Simulation summary

Crystal; Symmetry; Case; Theory; Activation energy for magnesium migration by the vacancy mechanism along the most favourable path [eV]
Li2MgCl4; P4122; ion: Mg, by: vacancy, directions: 1; r2SCAN+rVV10 (on a learned potential's structures, which DFT didn't relax again where its forces were small, with any size correction from that potential's own relaxations); 0.78